Relaxed structures from a DFT study of interstitial W in Ge4Se3S (P-1)

They can include metastable forms and reference structures, such as a clean host or a free molecule. Learned potentials proposed many of the starting structures, and made any amorphous part.

A periodic cell (Ge32S8Se24W, charge +5, atomic moments summing to 0.8 μB), relaxed in r2SCAN+rVV10 with forces of up to 0.10 eV/Å left:
65
Lattice="-11.7588 0.0165 -0.0215 3.5389 -2.9523 -10.8487 -3.7098 -11.5476 0.0072" pbc="T T T"
Ge -7.323 -7.52 -10.37
Ge -4.686 -4.504 -10.354
Ge -5.871 -13.424 -9.634
Ge -11.755 -13.464 -9.497
Ge -9.298 -10.545 -9.488
Se -8.39 -13.724 -9.353
Ge -3.431 -10.597 -9.353
Se -3.694 -7.931 -9.375
Ge -0.996 -7.602 -9.44
Ge 1.423 -4.725 -9.383
Se -2.505 -13.724 -9.255
Se -5.921 -10.886 -9.284
Se -0.052 -10.944 -9.262
Se -9.583 -7.995 -9.299
Se -1.097 -5.117 -9.237
Se -6.765 -5.354 -9.037
W -5.006 -6.744 -7.762
S -3.937 -4.868 -7.168
S -8.847 -10.986 -7.114
Se -1.714 -2.175 -7.088
S -2.991 -10.843 -7.013
Se -0.718 -7.99 -6.972
S -10.042 -5.073 -7.001
Se -7.637 -2.158 -6.98
Se -6.745 -8.158 -6.946
Ge -2.932 -13.262 -6.764
Ge -6.485 -10.746 -6.813
Ge -0.588 -10.528 -6.764
Ge -1.524 -4.679 -6.753
Ge -5.101 -1.855 -6.8
Ge -9.935 -7.51 -6.734
Ge -7.824 -4.564 -6.153
Ge -4.1 -7.587 -5.45
Ge -12.587 -12.714 -4.364
Ge 0.403 -4.007 -4.281
Ge -6.846 -12.627 -4.156
Ge -10.151 -9.777 -4.216
Ge -7.905 -7.054 -4.212
Ge -5.388 -3.851 -4.166
Ge -4.097 -9.752 -3.957
Ge -1.942 -7.111 -3.963
S -8.946 -3.613 -3.967
Se -10.11 -12.319 -3.906
Se -4.283 -12.215 -3.876
Se -11.279 -6.51 -3.925
S -7.775 -9.422 -3.798
S -3.025 -3.514 -3.843
S -1.785 -9.454 -3.656
Se -5.428 -6.438 -3.724
Se -10.642 -9.418 -1.685
Se -8.304 -6.51 -1.728
Se -5.936 -3.633 -1.685
Se -11.904 -3.469 -1.727
Se -9.449 -0.689 -1.699
Se -4.806 -9.381 -1.623
Se -2.418 -6.428 -1.615
Se -3.516 -0.695 -1.643
Ge -8.414 -4.014 -1.533
Ge -2.69 -3.86 -1.468
Ge -7.381 -9.701 -1.414
Ge -10.779 -6.916 -1.384
Ge -6.003 -1.093 -1.414
Ge -0.217 -0.945 -1.324
Ge -13.125 -9.712 -1.239
Ge -4.837 -6.906 -1.092

A periodic cell (Ge32S8Se24W, charge +4), relaxed in r2SCAN+rVV10 with forces of up to 0.14 eV/Å left:
65
Lattice="-11.7588 0.0165 -0.0215 3.5389 -2.9523 -10.8487 -3.7098 -11.5476 0.0072" pbc="T T T"
Ge -6.034 -13.131 -10.341
Ge -4.921 -4.601 -10.233
Ge -11.809 -13.352 -9.536
Ge -6.993 -7.664 -9.535
Ge -3.471 -10.682 -9.413
Ge -1.088 -7.885 -9.404
Ge -9.382 -10.606 -9.335
Se -1.278 -5.195 -9.324
Ge 1.48 -4.819 -9.3
Se -2.527 -13.868 -9.197
Se -6.022 -10.873 -9.248
Se -0.167 -10.831 -9.169
Se -3.558 -8.156 -9.197
Se -9.469 -8.071 -9.208
Se -7.246 -5.118 -9.237
Se -8.173 -13.956 -8.973
W -2.872 -4.128 -7.942
S -4.429 -5.422 -7.122
S -3.011 -10.976 -7.013
Se -6.561 -8.09 -7.018
S -10.009 -5.146 -6.968
Se -7.731 -2.165 -6.996
S -8.978 -10.837 -6.938
Se -0.681 -7.938 -6.916
Se -1.711 -2.147 -6.897
Ge -2.789 -13.359 -6.683
Ge -6.566 -10.621 -6.707
Ge -0.641 -10.493 -6.655
Ge -4.074 -7.843 -6.723
Ge -9.902 -7.584 -6.697
Ge -7.606 -4.712 -6.678
Ge -9.063 -13.139 -6.211
Ge -1.712 -4.324 -5.61
Ge -10.208 -9.697 -4.175
Ge -8.976 -1.258 -4.216
Ge -6.834 -12.613 -4.088
Ge -4.364 -9.728 -4.103
Ge -7.926 -6.917 -4.115
Ge -1.971 -6.923 -4.088
Ge -11.193 -4.022 -4.095
Ge -5.598 -3.994 -4.122
Se -10.207 -12.259 -3.856
Se -4.333 -12.267 -3.805
S -7.861 -9.352 -3.793
Se -11.222 -6.535 -3.767
Se -5.409 -6.499 -3.826
S -8.723 -3.619 -3.802
S -3.134 -3.526 -3.801
S -1.99 -9.364 -3.744
Se -9.52 -0.631 -1.664
Se -10.851 -9.301 -1.602
Se -4.919 -9.345 -1.603
Se -8.318 -6.484 -1.595
Se -2.454 -6.491 -1.607
Se -11.823 -3.576 -1.644
Se -5.9 -3.629 -1.615
Se -3.554 -0.708 -1.604
Ge -7.409 -9.712 -1.45
Ge -13.408 -9.621 -1.392
Ge -8.422 -3.966 -1.426
Ge -2.536 -3.986 -1.362
Ge -4.979 -6.805 -1.32
Ge -6.002 -1.145 -1.349
Ge -0.266 -1.072 -1.317
Ge -10.825 -6.729 -1.234

A periodic cell (Ge32S8Se24W, charge +4), relaxed in r2SCAN+rVV10:
65
Lattice="-11.7588 0.0165 -0.0215 3.5389 -2.9523 -10.8487 -3.7098 -11.5476 0.0072" pbc="T T T"
Ge -0.222 -13.236 -10.249
Se -2.655 -13.831 -9.464
Ge -6.038 -13.413 -9.521
Ge -3.512 -10.654 -9.522
Ge -9.309 -10.524 -9.478
Ge -0.965 -7.754 -9.509
Ge -6.943 -7.506 -9.474
Ge 1.265 -4.806 -9.534
Se -0.094 -10.859 -9.289
Ge -4.596 -4.643 -9.305
Se -6.017 -10.89 -9.189
Se -3.491 -8.102 -9.179
Se -9.422 -7.959 -9.193
Se -1.195 -5.223 -9.211
Se -7.094 -4.988 -9.122
Se -8.479 -13.707 -8.963
Ge -3.039 -13.424 -7.067
S -3.009 -11.078 -7.105
Se -7.738 -1.954 -7.112
S -8.901 -10.705 -7.02
Se -0.62 -8.189 -6.969
Se -6.479 -7.947 -7.003
S -4.057 -5.118 -6.969
S -10.045 -5.03 -7.045
Se -1.733 -2.278 -7.008
Ge -0.654 -10.735 -6.803
Ge -6.471 -10.469 -6.701
Ge -9.872 -7.938 -6.657
Ge -1.649 -4.827 -6.726
Ge -4.011 -7.486 -6.619
Ge -7.739 -5.181 -6.627
Ge -8.928 -13.047 -6.312
W -9.267 -3.141 -5.768
Ge -12.7 -12.234 -4.324
Ge -3.106 -1.177 -4.157
Ge -4.366 -9.704 -4.123
Ge -10.208 -9.59 -4.084
Ge -2.08 -6.892 -4.078
Ge -7.908 -6.824 -4.053
Ge 0.387 -4.02 -4.066
Ge -5.396 -3.937 -4.123
Se -4.32 -12.235 -3.904
Se -10.212 -12.13 -3.881
S -2.002 -9.313 -3.759
S -7.843 -9.243 -3.776
Se -11.317 -6.46 -3.836
Se -5.393 -6.469 -3.827
S -2.995 -3.568 -3.777
S -8.892 -3.641 -3.639
Se -9.43 -0.685 -1.815
Se -11.792 -3.534 -1.697
Se -3.602 -0.631 -1.718
Se -10.805 -9.286 -1.606
Se -4.95 -9.281 -1.604
Se -2.477 -6.419 -1.589
Se -5.875 -3.545 -1.613
Se -8.365 -6.464 -1.532
Ge -13.289 -9.721 -1.443
Ge -7.506 -9.648 -1.4
Ge -2.599 -3.88 -1.392
Ge -0.156 -1.035 -1.445
Ge -10.889 -6.749 -1.277
Ge -4.977 -6.713 -1.298
Ge -6.073 -1.048 -1.315
Ge -8.155 -4.126 -0.547

A periodic cell (Ge32S8Se24W, charge +4, atomic moments summing to 1.6 μB), relaxed in r2SCAN+rVV10 with forces of up to 0.10 eV/Å left:
65
Lattice="-11.7588 0.0165 -0.0215 3.5389 -2.9523 -10.8487 -3.7098 -11.5476 0.0072" pbc="T T T"
Ge -0.168 -13.211 -10.122
Ge 1.039 -4.63 -10.089
Ge -5.952 -13.391 -9.531
Ge -3.482 -10.628 -9.48
Ge -1.022 -7.701 -9.541
Se -2.624 -13.701 -9.448
Ge -9.297 -10.464 -9.428
Ge -6.978 -7.59 -9.431
Se -1.308 -5.156 -9.301
Ge -4.556 -4.729 -9.342
Se -5.989 -10.883 -9.165
Se -0.076 -10.828 -9.244
Se -3.534 -8.089 -9.168
Se -7.115 -5.064 -9.168
Se -8.427 -13.758 -9.092
Se -9.448 -7.919 -9.143
Se -7.627 -2.172 -7.202
Ge -2.986 -13.335 -7.05
S -2.961 -11.012 -7.058
S -10.259 -5.007 -7.1
S -8.875 -10.815 -7.022
Se -0.667 -8.039 -7.007
Se -6.543 -7.916 -6.957
S -4.045 -5.115 -6.98
Se -1.672 -2.256 -7.001
Ge -12.319 -10.581 -6.768
Ge -1.522 -4.814 -6.787
Ge -6.488 -10.47 -6.671
Ge -7.183 -4.677 -6.712
Ge -8.792 -13.176 -6.572
Ge -4.055 -7.475 -6.565
Ge -9.951 -7.445 -6.629
W -9.368 -3.305 -5.823
Ge -3.064 -1.241 -4.15
Ge -12.603 -12.582 -4.143
Ge -4.359 -9.773 -4.118
Ge -10.227 -9.693 -4.129
Ge -2.099 -6.987 -4.091
Ge -7.937 -6.919 -4.103
Ge 0.198 -4.099 -4.099
Ge -5.418 -4.029 -4.122
Se -4.281 -12.309 -3.869
Se -10.164 -12.249 -3.826
S -1.991 -9.399 -3.769
S -7.859 -9.334 -3.768
Se -11.354 -6.526 -3.816
Se -5.403 -6.547 -3.825
S -3 -3.63 -3.776
S -8.955 -3.64 -3.641
Se -11.809 -3.602 -1.686
Se -9.43 -0.744 -1.729
Se -10.801 -9.343 -1.624
Se -4.927 -9.337 -1.599
Se -8.375 -6.525 -1.567
Se -2.482 -6.493 -1.587
Se -5.906 -3.621 -1.614
Se -3.604 -0.684 -1.632
Ge -13.278 -9.741 -1.447
Ge -7.49 -9.644 -1.384
Ge -2.591 -3.972 -1.39
Ge -0.169 -1.102 -1.418
Ge -10.882 -6.819 -1.255
Ge -4.983 -6.786 -1.293
Ge -6.108 -1.125 -1.279
Ge -8.194 -4.203 -0.567

A periodic cell (Ge32S8Se24W, charge +3, atomic moments summing to 2.4 μB), relaxed in r2SCAN+rVV10 with forces of up to 0.12 eV/Å left:
65
Lattice="-11.7588 0.0165 -0.0215 3.5389 -2.9523 -10.8487 -3.7098 -11.5476 0.0072" pbc="T T T"
Ge -4.686 -4.668 -9.967
Ge -11.853 -13.392 -9.548
Ge -6.004 -13.44 -9.46
Ge -3.457 -10.59 -9.484
Ge -1.018 -7.68 -9.528
Ge -9.313 -10.607 -9.388
Ge -6.889 -7.554 -9.415
Ge 1.431 -4.768 -9.418
Se -2.595 -13.795 -9.255
Se -3.536 -8.047 -9.28
Se -1.084 -5.138 -9.277
Se -5.998 -10.888 -9.228
Se -0.094 -10.873 -9.226
Se -9.387 -8.045 -9.178
Se -8.539 -13.897 -9.04
Se -6.927 -4.995 -8.944
S -3.943 -5.188 -7.328
S -3.024 -10.898 -7.104
Se -6.462 -7.964 -6.978
Se -0.663 -7.976 -7.016
S -10.055 -5.15 -6.99
Se -1.82 -2.209 -7.014
Se -7.813 -2.093 -6.977
S -8.777 -10.835 -6.899
W -5.733 -3.608 -6.916
Ge -3.009 -13.311 -6.767
Ge -3.95 -7.595 -6.788
Ge -1.608 -4.735 -6.778
Ge -6.345 -10.49 -6.726
Ge -0.643 -10.515 -6.746
Ge -9.919 -7.578 -6.697
Ge -8.029 -4.61 -5.937
Ge -8.795 -12.864 -5.834
Ge -12.765 -12.676 -4.348
Ge -5.243 -4.141 -4.285
Ge -4.388 -9.703 -4.153
Ge 0.307 -4.004 -4.152
Ge -10.285 -9.544 -4.146
Ge -2.018 -6.973 -4.148
Ge -7.859 -6.901 -4.129
Ge -3.062 -1.257 -4.071
Se -4.353 -12.288 -3.892
Se -10.25 -12.153 -3.887
S -8.991 -3.559 -3.911
S -2.002 -9.388 -3.796
S -7.883 -9.284 -3.816
Se -5.326 -6.564 -3.849
Se -11.259 -6.502 -3.837
S -2.972 -3.62 -3.823
Se -5.918 -3.605 -1.877
Se -9.467 -0.692 -1.757
Se -8.334 -6.447 -1.667
Se -3.567 -0.673 -1.701
Se -10.799 -9.355 -1.635
Se -4.905 -9.371 -1.645
Se -2.42 -6.495 -1.622
Se -11.778 -3.594 -1.647
Ge -8.395 -3.953 -1.463
Ge -13.328 -9.689 -1.447
Ge -7.427 -9.644 -1.432
Ge -6.01 -1.132 -1.36
Ge -10.871 -6.817 -1.325
Ge -4.916 -6.85 -1.266
Ge -2.526 -3.984 -1.34
Ge -0.199 -1.083 -1.349

A periodic cell (Ge32S8Se24W, charge +2, atomic moments summing to 1.6 μB), relaxed in r2SCAN+rVV10 with forces of up to 0.30 eV/Å left:
65
Lattice="-11.7588 0.0165 -0.0215 3.5389 -2.9523 -10.8487 -3.7098 -11.5476 0.0072" pbc="T T T"
Ge -11.795 -13.43 -9.86
Ge -1.133 -7.645 -9.661
Ge -5.746 -13.428 -9.602
Ge -6.969 -7.787 -9.603
Ge -4.462 -4.849 -9.485
Ge -3.424 -10.468 -9.437
Se -8.245 -13.837 -9.294
Se -5.965 -10.923 -9.259
Ge -9.427 -10.697 -9.345
Se -9.488 -8.131 -9.259
Se -3.641 -7.931 -9.324
Se -6.999 -5.24 -9.316
Ge 1.428 -4.746 -9.321
Se -1.11 -5.137 -9.199
Se -2.37 -13.722 -8.948
Se -0.228 -11.117 -8.944
Se -7.42 -2.396 -7.287
Se -6.528 -8.046 -7.09
S -4.111 -5.139 -7.1
S -8.858 -10.99 -7.044
S -3.17 -10.651 -7.019
Se -0.642 -7.896 -7.049
S -9.877 -5.229 -7.041
Se -1.77 -2.288 -6.998
W -1.325 -12.436 -6.853
Ge -6.446 -10.587 -6.763
Ge -9.848 -7.65 -6.772
Ge -4.027 -7.559 -6.814
Ge -7.485 -4.932 -6.799
Ge -4.954 -1.831 -6.777
Ge -1.748 -4.83 -6.703
Ge -1.053 -10.049 -6.031
Ge 0.386 -1.992 -5.872
Ge -8.765 -1.376 -4.365
Ge -10.223 -9.832 -4.189
Ge -4.451 -9.726 -4.247
Ge -7.914 -7.003 -4.206
Ge -5.411 -4.05 -4.165
Ge -3.203 -1.232 -4.156
Ge -2.084 -6.82 -4.144
Ge -11.191 -4.057 -4.131
Se -10.081 -12.379 -3.894
Se -4.362 -12.294 -3.871
S -7.86 -9.433 -3.867
S -2.032 -9.294 -3.881
Se -11.282 -6.559 -3.904
Se -5.394 -6.592 -3.867
S -8.827 -3.71 -3.871
S -3.031 -3.641 -3.813
Se -9.373 -0.754 -1.913
Se -10.729 -9.424 -1.701
Se -4.882 -9.417 -1.709
Se -8.345 -6.549 -1.689
Se -11.792 -3.627 -1.707
Se -2.473 -6.51 -1.629
Se -5.903 -3.676 -1.649
Se -3.505 -0.743 -1.649
Ge -7.41 -9.743 -1.475
Ge -13.196 -9.837 -1.415
Ge -10.847 -6.879 -1.371
Ge -4.988 -6.885 -1.364
Ge -8.427 -4.026 -1.416
Ge -2.586 -3.967 -1.437
Ge -5.997 -1.144 -1.323
Ge -0.045 -1.147 -1.324

A periodic cell (Ge32S8Se24W, charge +2, atomic moments summing to 1.7 μB), relaxed in r2SCAN+rVV10:
65
Lattice="-11.7588 0.0165 -0.0215 3.5389 -2.9523 -10.8487 -3.7098 -11.5476 0.0072" pbc="T T T"
Ge -9.373 -10.597 -9.764
Ge -5.859 -13.405 -9.699
Ge -11.745 -13.418 -9.555
Ge -7.101 -7.645 -9.592
Ge -1.172 -7.623 -9.63
Ge -3.46 -10.549 -9.516
Ge 1.364 -4.877 -9.474
Ge -4.522 -4.827 -9.537
Se -0.113 -10.917 -9.394
Se -9.552 -8.057 -9.394
Se -2.453 -13.874 -9.302
Se -7.053 -5.118 -9.323
Se -1.173 -5.118 -9.282
Se -8.345 -13.783 -9.249
Se -6.015 -10.907 -9.222
Se -3.643 -8.025 -9.244
S -4.116 -5.066 -7.153
Se -1.759 -2.153 -7.158
S -2.959 -10.955 -7.148
Se -0.636 -8.083 -7.113
Se -6.636 -7.895 -7.099
S -9.951 -5.213 -7.121
Se -7.662 -2.2 -7.061
Ge -12.319 -10.63 -6.901
Ge -9.857 -7.642 -6.863
Ge -2.942 -13.348 -6.807
S -8.99 -10.789 -6.83
Ge -4.107 -7.47 -6.764
Ge -7.578 -4.789 -6.795
Ge -1.731 -4.684 -6.808
Ge -8.98 -13.087 -6.245
Ge -6.786 -10.333 -6.157
Ge -1.803 -7.095 -4.781
Ge -10.196 -9.838 -4.359
Ge -9.041 -1.24 -4.318
Ge -8.014 -6.895 -4.231
Ge -5.465 -3.957 -4.169
Ge -3.066 -1.136 -4.152
Ge -4.158 -9.687 -4.063
Ge -11.378 -4.093 -4.111
Se -10.205 -12.388 -3.923
Se -4.262 -12.289 -3.856
S -7.781 -9.329 -3.918
Se -5.503 -6.507 -3.9
S -8.988 -3.615 -3.818
S -3.068 -3.512 -3.849
Se -11.338 -6.659 -3.681
S -1.758 -9.183 -3.618
Se -2.638 -6.333 -2.014
Se -10.521 -9.586 -1.723
W -12.505 -7.945 -1.673
Se -11.875 -3.618 -1.659
Se -5.944 -3.631 -1.668
Se -9.439 -0.823 -1.681
Se -3.546 -0.657 -1.687
Se -4.803 -9.375 -1.649
Se -8.292 -6.449 -1.61
Ge -7.336 -9.686 -1.481
Ge -5.025 -6.868 -1.37
Ge -8.466 -3.904 -1.42
Ge -2.626 -3.868 -1.448
Ge -6.018 -1.106 -1.359
Ge -0.203 -1.11 -1.349
Ge -12.932 -10.226 -0.593
Ge -10.408 -6.903 -0.494

A periodic cell (Ge32S8Se24W, charge +1, atomic moments summing to 0.9 μB), relaxed in r2SCAN+rVV10 with forces of up to 0.19 eV/Å left:
65
Lattice="-11.7588 0.0165 -0.0215 3.5389 -2.9523 -10.8487 -3.7098 -11.5476 0.0072" pbc="T T T"
Ge -11.881 -13.335 -9.626
Ge -6.104 -13.319 -9.647
Ge -3.571 -10.499 -9.533
Ge -7 -7.694 -9.524
Ge -1.066 -7.682 -9.505
Ge -4.478 -4.713 -9.455
Se -2.622 -13.73 -9.395
Ge -9.402 -10.457 -9.382
Se -6.988 -5.13 -9.358
Ge 1.353 -4.704 -9.447
Se -3.607 -7.979 -9.26
Se -1.123 -5.124 -9.268
Se -8.546 -13.741 -9.162
Se -0.175 -10.862 -9.183
Se -6.104 -10.817 -9.249
Se -9.501 -7.923 -9.104
S -3.14 -10.887 -7.133
S -4.043 -5.093 -7.089
Se -7.778 -2.249 -7.053
Se -1.878 -2.152 -7.142
Ge -3.163 -13.227 -7.007
S -8.97 -10.824 -7.01
Se -0.755 -7.985 -6.98
Se -6.565 -7.937 -7.023
S -9.855 -4.921 -6.985
Ge -7.396 -4.788 -6.907
Ge -1.681 -4.704 -6.791
Ge -6.565 -10.482 -6.719
Ge -0.733 -10.546 -6.696
Ge -4.038 -7.512 -6.739
Ge -8.932 -13.23 -6.574
Ge -10.027 -7.439 -6.507
W -9.76 -2.912 -5.472
Ge -10.223 -9.71 -4.186
Ge -4.451 -9.637 -4.154
Ge -5.816 -3.975 -4.216
Ge -2.958 -1.292 -4.238
Ge -8.021 -6.928 -4.132
Ge -2.155 -6.87 -4.131
S -8.233 -4.217 -4.008
Ge 0.157 -3.815 -3.99
Ge -8.976 -1.181 -3.98
Se -5.496 -6.492 -3.903
Se -11.411 -6.315 -3.891
S -2.319 -3.647 -3.932
Se -10.264 -12.245 -3.84
Se -4.276 -12.138 -3.843
S -7.871 -9.501 -3.845
S -2.055 -9.287 -3.831
Se -10.855 -9.259 -1.709
Se -4.966 -9.313 -1.667
Se -5.773 -3.663 -1.652
Se -3.509 -0.824 -1.727
Se -9.449 -0.557 -1.681
Se -8.363 -6.592 -1.59
Se -2.52 -6.45 -1.622
Ge -8.317 -4.046 -1.575
Se -11.673 -3.511 -1.556
Ge -7.478 -9.8 -1.519
Ge -13.365 -9.531 -1.502
Ge -2.475 -3.891 -1.492
Ge -10.899 -6.757 -1.353
Ge -5.054 -6.769 -1.381
Ge -5.96 -1.158 -1.292
Ge -0.183 -0.979 -1.347

A periodic cell (Ge32S8Se24W, charge +1, atomic moments summing to 0.7 μB), relaxed in r2SCAN+rVV10:
65
Lattice="-11.7588 0.0165 -0.0215 3.5389 -2.9523 -10.8487 -3.7098 -11.5476 0.0072" pbc="T T T"
Ge -3.452 -10.567 -9.905
Ge -11.641 -13.459 -9.537
Ge -9.208 -10.519 -9.45
Ge -1.215 -7.702 -9.463
Ge -7.045 -7.642 -9.538
Ge 1.36 -4.86 -9.476
Ge -5.775 -13.331 -9.409
Ge -4.499 -4.843 -9.389
Se -2.406 -13.854 -9.268
Se 0.037 -10.929 -9.273
Se -9.573 -7.999 -9.313
Se -7.045 -5.082 -9.256
Se -8.275 -13.822 -9.164
Se -1.186 -5.136 -9.235
Se -5.764 -10.799 -8.959
Se -3.71 -8.215 -9.044
S -2.864 -10.963 -7.413
S -9.954 -5.153 -7.128
S -8.889 -10.903 -7.003
Se -0.735 -8 -7.015
Se -6.822 -7.825 -7.008
Se -7.58 -2.19 -7.041
Se -1.645 -2.215 -6.981
S -3.991 -5.124 -6.937
Ge -2.835 -13.345 -6.792
Ge -12.297 -10.51 -6.807
W -4.67 -9.421 -6.837
Ge -9.946 -7.578 -6.805
Ge -7.57 -4.752 -6.765
Ge -8.785 -13.325 -6.682
Ge -1.568 -4.754 -6.734
Ge -6.882 -10.232 -5.946
Ge -4.054 -7.226 -5.925
Ge -4.082 -9.952 -4.456
Ge -7.969 -6.835 -4.325
Ge -10.362 -9.723 -4.185
Ge 0.438 -3.952 -4.164
Ge -5.455 -3.79 -4.156
Ge -8.97 -1.146 -4.16
Ge -3.014 -1.136 -4.156
Ge -1.955 -7.007 -4.128
S -7.913 -9.284 -3.921
Se -11.23 -6.507 -3.906
Se -5.449 -6.363 -3.904
Se -4.193 -12.382 -3.826
Se -10.153 -12.245 -3.847
S -1.839 -9.392 -3.814
S -8.945 -3.559 -3.824
S -3.057 -3.54 -3.821
Se -4.801 -9.383 -1.972
Se -2.451 -6.473 -1.693
Se -8.329 -6.44 -1.747
Se -11.839 -3.607 -1.673
Se -3.506 -0.661 -1.682
Se -10.669 -9.36 -1.649
Se -5.976 -3.564 -1.649
Se -9.369 -0.693 -1.637
Ge -7.247 -9.692 -1.472
Ge -8.503 -3.903 -1.452
Ge -13.183 -9.708 -1.389
Ge -4.913 -6.93 -1.377
Ge -10.823 -6.819 -1.378
Ge -2.604 -3.911 -1.438
Ge -0.116 -1.096 -1.285
Ge -6.033 -1.019 -1.348

A periodic cell (Ge32S8Se24W, charge +4), relaxed in r2SCAN+rVV10:
65
Lattice="-11.7588 0.0165 -0.0215 3.5389 -2.9523 -10.8487 -3.7098 -11.5476 0.0072" pbc="T T T"
Ge -4.912 -4.48 -10.389
Ge -0.281 -13.311 -9.845
Ge -6.035 -13.458 -9.476
Ge -3.484 -10.536 -9.529
Ge -1.027 -7.654 -9.514
Ge -9.309 -10.65 -9.417
Ge -6.856 -7.563 -9.448
Ge 1.372 -4.77 -9.413
Se -2.699 -13.789 -9.289
Se -6.008 -10.901 -9.251
Se -3.548 -7.987 -9.285
Se -0.115 -10.856 -9.236
Se -9.362 -8.082 -9.193
Se -1.146 -5.138 -9.179
Se -8.601 -13.907 -9
Se -6.918 -5 -8.971
S -3.077 -10.862 -7.147
S -3.973 -5.195 -7.103
Se -6.472 -7.984 -7.003
Se -0.636 -8.002 -7.008
S -10.011 -5.214 -6.976
Se -7.906 -2.169 -7.03
Se -1.851 -2.206 -7.018
S -8.754 -10.935 -6.937
W -5.7 -3.697 -6.947
Ge -3.061 -13.265 -6.814
Ge -0.706 -10.518 -6.785
Ge -3.979 -7.624 -6.799
Ge -6.344 -10.514 -6.745
Ge -9.866 -7.655 -6.716
Ge -1.616 -4.722 -6.663
Ge -8.031 -4.491 -6.079
Ge -8.696 -12.989 -5.91
Ge -12.607 -12.742 -4.827
Ge -5.16 -4.185 -4.355
Ge -10.26 -9.528 -4.18
Ge -7.856 -6.884 -4.157
Ge 0.324 -4.038 -4.205
Ge -4.371 -9.73 -4.125
Ge -2.009 -6.985 -4.136
Ge -3.032 -1.267 -4.103
Se -10.219 -12.162 -4.03
S -8.97 -3.595 -4.028
Se -4.324 -12.309 -3.891
Se -5.307 -6.585 -3.856
S -2.002 -9.402 -3.781
S -7.863 -9.247 -3.819
Se -11.251 -6.531 -3.842
S -2.931 -3.639 -3.837
Se -5.905 -3.613 -2.031
Se -9.514 -0.665 -1.773
Se -10.798 -9.387 -1.66
Se -8.329 -6.448 -1.684
Se -11.74 -3.616 -1.678
Se -3.615 -0.668 -1.741
Se -4.921 -9.354 -1.59
Se -2.41 -6.495 -1.606
Ge -8.394 -3.953 -1.618
Ge -6.067 -1.13 -1.549
Ge -13.325 -9.673 -1.442
Ge -7.467 -9.645 -1.428
Ge -10.867 -6.836 -1.331
Ge -4.913 -6.793 -1.258
Ge -2.488 -3.989 -1.34
Ge -0.215 -1.122 -1.349

A periodic cell (Ge32S8Se24W, charge +4), relaxed in r2SCAN+rVV10 with forces of up to 0.15 eV/Å left:
65
Lattice="-11.7588 0.0165 -0.0215 3.5389 -2.9523 -10.8487 -3.7098 -11.5476 0.0072" pbc="T T T"
Ge -9.504 -10.273 -10.295
Ge -0.338 -13.328 -10.238
Ge -6.971 -7.664 -9.633
Ge -5.767 -13.389 -9.45
Ge -1.094 -7.694 -9.496
Ge 1.362 -4.786 -9.467
Se -8.446 -13.75 -9.415
Ge -3.348 -10.511 -9.365
Se -9.501 -7.921 -9.37
Ge -4.511 -4.854 -9.354
Se -3.599 -7.962 -9.254
Se -7.001 -5.139 -9.268
Se -2.631 -13.781 -9.246
Se -5.859 -10.904 -9.236
Se -1.148 -5.163 -9.245
Se 0.139 -11.092 -8.962
W -9.791 -12.512 -7.854
S -8.696 -10.625 -7.344
Se -6.51 -7.969 -7.08
S -9.931 -5.215 -7.111
S -3.082 -10.865 -6.962
Se -0.682 -7.938 -6.962
S -4.084 -5.084 -7.004
Se -7.811 -2.395 -7.01
Se -1.806 -2.217 -6.977
Ge -9.898 -7.636 -6.809
Ge -4.018 -7.507 -6.755
Ge -7.573 -4.969 -6.79
Ge -2.975 -13.303 -6.679
Ge -6.333 -10.474 -6.743
Ge -1.683 -4.756 -6.732
Ge -0.848 -10.349 -6.159
Ge -5.258 -1.768 -5.582
Ge -1.935 -6.95 -4.314
Ge -4.353 -9.803 -4.232
Ge -10.196 -9.637 -4.164
Ge -7.9 -6.917 -4.161
Ge -11.267 -3.988 -4.206
Ge -9.053 -1.255 -4.205
Ge -5.327 -4.033 -4.083
Ge -3.035 -1.271 -4.09
Se -4.238 -12.312 -3.864
S -1.958 -9.395 -3.92
Se -11.219 -6.529 -3.894
Se -10.252 -12.217 -3.773
S -7.829 -9.342 -3.845
Se -5.38 -6.58 -3.832
S -8.891 -3.624 -3.815
S -2.977 -3.644 -3.766
Se -10.719 -9.401 -1.684
Se -4.91 -9.332 -1.657
Se -2.505 -6.468 -1.686
Se -11.788 -3.631 -1.696
Se -9.367 -0.735 -1.703
Se -3.497 -0.7 -1.65
Se -8.329 -6.477 -1.649
Se -5.905 -3.644 -1.644
Ge -13.191 -9.787 -1.503
Ge -7.46 -9.704 -1.461
Ge -10.809 -6.86 -1.402
Ge -8.457 -3.935 -1.427
Ge -2.548 -3.92 -1.362
Ge -0.101 -1.145 -1.364
Ge -5.015 -6.783 -1.32
Ge -5.918 -1.17 -1.157
